DFT results

According to HSE06-D3(BJ)//r2SCAN+rVV10, the reaction Al(CH3)3(g) + H* → Al(CH3)2* + CH4(g) (exchange with a surface group; the molecule's C atom bonds to the surface group's H atom, and the rest of the molecule stays on the surface) at a surface P atom on InP(001)-(2×2), H-covered (one H on each dimer, 1.39 nm² cell) (remark: not checked against measurements) has an activation energy with respect to the adsorbed reactant of 0.91 eV, a saddle-point energy relative to the separated reactants of -0.37 eV and a barrier for the back reaction of the adsorbed products of 0.97 eV.
At the r2SCAN+rVV10 level, a bilayer of GaSe-type In2SSe (Se-In-In-S from the bottom) on InSe sliding from AbbA BccB to AbbA CaaC stacking (sites lettered from the bottom, anions in capitals, strained to a common lattice) (remark: not checked against measurements) shows a lattice const. of 3.966 angstrom, an equibiaxial strain in the InSe layer of -0.97 %, a biaxial strain of the GaSe-type In2SSe (Se-In-In-S from the bottom) layer of 0.93 %, a magnitude of the electrostatic potential step across a lone GaSe-type In2SSe layer on this lattice of 0.169 V, a change in the electrostatic potential jump, upper minus lower vacuum of 9.1 mV and a switchable 2D polarization (half the absolute change in out-of-plane dipole moment per unit area) of 0.040 pC/m.